Calculated properties

| Crystal | Space group | Method | Surface formation energy [J m-2] |
|---|---|---|---|
| orthorhombic Mn₂CoGa(010) slab | Imm2, No. 44 | r²SCAN | 1.81 |